Computed values

At the r²SCAN level, the recoil ejection of AlBr from the surface of initially clean Al(110) with 6.7 Br atoms added per nm² (whole-group outward normal kick of AlBr (shared ligands counted), surface bonds 7 Al-Al + 1 Al-Br + 1 Br-Al, Al depth 2.24 Å below the highest atom, 0.90 nm² cell at 0 K) shows an average Al-Al bond length to the surface before the kick of 2.85 Å, a bond length d_Al–Br to the substrate before the impulse of 2.65 Å, a bond length d_Br–Al to the substrate before the impulse of 2.41 Å, a pre-kick Al-Br bond length in the group of 2.65 Å, a group Bader charge q_Bader before recoil of -0.19 e and an initial Bader charge of the Al recoil atom of 0.60 e.